Simulation summary

When a Mg-for-Si substitution in IrSi (Pnma) is calculated with optB86b-vdW on r2SCAN geometries (remark: not checked against measurements), the solution energy of Mg relative to bulk Mg and bulk Si is 1.44 eV.
We ran RPBE//r2SCAN+rVV10 on the reaction Ca* + F* + SiI4(g) → CaI* + SiFI3(g) at a top Ca atom (originally bonded to 7 F) on CaF2(111) slab (periodic surface cell, 1.52 nm² in area) (remark: not checked against measurements) and found that its ΔE_rxn for the ligand-uptake step is -0.36 eV.
We ran r²SCAN on CdS (F-43m) (shear plane (111), shear direction [1-10], remaining stresses zero) and found that its small-strain shear modulus is 11.8 GPa.
When an additional C atom in a-Ru72B28 (one supercell, lowest-energy site, Ru at 1.97, 2.00, 2.03, 2.03 and 2.11 Å, without ZPE) is calculated with RPBE on rescaled r2SCAN geometries (remark: not checked against measurements; a most stable site has a host atom moved to another place, and a lower one may have been missed; a learned potential made the glass), the E_s at the most stable site per atom (diamond reference) is 0.43 eV.
When Li in an interstitial position paired with an Ag-for-Zn substitution in wurtzite ZnO (P63mc) (charge +1, spin 1/2, about Cs symmetry, nucleus: Zn with 4 O at 1.94 to 2.03 Å, 2.79 Å from the atom with the most spin) is calculated with DD-PBE0 on HSE06 geometries (remark: the isotropic part lacks core polarization), the isotropic hyperfine coupling constant of ⁶⁷Zn is -10.3 MHz and the axial component (A∥ − A_iso)/2 of the ⁶⁷Zn hyperfine tensor is -1.27 MHz.
When a Si atom (bonded to 3 O at 1.55 to 1.58 Å; 1.9 Å from the defect's centre; 5.2 Å into the amorphous SiO2 from the interface) at an O vacancy (charge +2; 5.8 Å into the amorphous SiO2 from the interface) in a stack of orthorhombic Hf0.5Zr0.5O2(100) slab supported on non-crystalline SiO2 is calculated with HSE06 (remark: one small model of the interface; the alloy is an ordered stand-in), the net charge on Si from ground-state IAO population analysis is 1.87 e.
When Cu in an interstitial position in rutile SnO2 (P42/mnm) (defect charge +2, spin moment 1 μ_B, 1×10²⁰ defects per cm³, 300 K, BTE-RTA, phonon-electron scattering not included) is calculated with r2SCAN + T-matrix and Boltzmann transport (remark: this method missed its lab check on dopants that give free carriers; the defect's scattering is probably a little low; leaves out scattering by the defect's spin or reorientation), the upper cutoff frequency for 50% of the cumulative phonon thermal conductivity is 2.4 THz and the MFP below which phonons contribute 50% of the lattice thermal conductivity is 74 nm.
When an added S atom (bonded to 1 H at 1.34 Å and 1 Si at 2.11 Å with an angle of 95°; 2.8 Å into the amorphous SiO2 from the interface) at a Si dangling bond (backed by two O and one Si) with added SH (charge 0; 2.1 Å into the amorphous SiO2 from the interface) in a stack of SiO2 on Si(110) is calculated with r2SCAN ΔSCF on HSE06 geometries (remark: atoms' shifts narrowly missed their lab check; one small model of the interface), the S 2p3/2 peak position in binding energy (zero at the Si VBM, one-point experimental calibration) is 162.54 eV.
When In on Hf's site near the interface of amorphous HfO2 on amorphous In2O3 (2.2 Å into the amorphous HfO2 from interface 1, at a site bonded to 6 O) is calculated with HSE06 (remark: one site in one model; this method missed its lab check), the one third of the trace of the 17O hyperfine tensor A, atom with the most spin, charge state 0 is -50.8 MHz.
We ran r2SCAN-D4//rev-vdW-DF2 on solid Cr(C8H10O2)(CO)3 (C8H10O2 has SMILES COc1cccc(OC)c1) (molecular crystal, space group Pnma, 8 formula units per primitive cell) (remark: the same calculation in rev-vdW-DF2 missed its lab check on differences between like compounds; the volume may be wrong, to judge by measurements) and found that its magnitude of the static lattice energy (vibrations neglected) is 120.1 kJ mol⁻¹, its enthalpy of sublimation at 298 K is 114.3 kJ mol⁻¹ and its D4 dispersion correction to the static sublimation energy is 59.7 kJ mol⁻¹.
When a Pd-for-Ti substitution in rhombohedral BaTiO3 (R3m) is calculated with G₀W₀@r2SCAN + r2SCAN relaxation energies (remark: not converged with the cell's size; less sure for a partly filled d or f shell; a charge may not be stable; a lower state may be missing; the carriers may be the host's own; the host's gap is unsure; a doubtful quasiparticle; not checked against measurements), the charge-state transition level (-4/-3) referenced to the VBM is 4.13 eV.
When one Ti atom on free-standing pristine monolayer 1H-MoTe2 is calculated with rev-vdW-DF2 on r2SCAN+rVV10 geometries (remark: the same calculation in r2SCAN+rVV10 missed its lab check; at its deepest site the atom has taken the place of one Mo, which it pushed off), the binding energy at the most stable site, relative to the free atom (positive = bound) is 4.78 eV.
We ran HSE06 on r2SCAN geometries on an O atom (neighbours Ga at 1.84 Å (which has 2 O), Ga at 1.86 Å (4 O), In at 2.15 Å (6 O); 2.94 Å from the defect) at an O vacancy holding one H (charge 0; as H on metal; the missing O was bonded to 3 In and 1 Ga; nearest metals Ga at 1.7 Å, In at 2.2 Å, In at 2.7 Å, In at 2.8 Å and Ga at 3.5 Å) in amorphous In-Ga oxide (In:Ga = 1:1) (remark: not checked against measurements; a learned potential made the glass; this form is never the stable one in HSE06) and found that its isotropic ¹⁷O hyperfine constant a_iso is -72.5 MHz, its smallest-magnitude principal value of the ¹⁷O hyperfine tensor is -62.5 MHz, its intermediate-magnitude principal value of the ¹⁷O hyperfine tensor is -63.1 MHz and its largest-magnitude ¹⁷O A-tensor principal component is -92.0 MHz.
When the gas-phase dissociative electron attachment e⁻ + Ti(NMe2)3(SMe) → Ti(NMe2)3 + SMe⁻ is calculated with PBE0-D3(BJ)//ωB97X-D3(BJ) (remark: not checked against measurements), the thermochemical threshold E_th(0 K) is 1.62 eV.
When the aqueous cleavage of the Si-H bond of Si(SiH3)2(OH)-H (a cluster model of silicon) by water (helped by H3PO4) (3 further explicit waters, etchant at 1 mol/L, an alternative to the lowest path found, direct path with no adduct) is calculated with PBE0-D3(BJ)/SMD//B3LYP-D4 (remark: this method missed its lab check), the maximum Gibbs energy rise from the reactants or any minimum to a later transition state at 25 °C is 101.7 kJ mol⁻¹.
We ran optB86b-vdW on r2SCAN geometries on Mn diffusing interstitially in MoSi2 (I4/mmm) and found that its magnetic moment of Mn at the transition state is 1.55 μB.